First-principles data

TaMoSe4, 2D form, uniaxial strain of -1% in the sheet plane, transverse to the shortest primitive vector / DFT-r2SCAN / DOS within ~0.2 eV of EF 0.501 states/eV per atom / elastic strain energy 1.201 meV per atom / in-plane uniaxial stress (+ tensile, − compressive) -1.007 N/m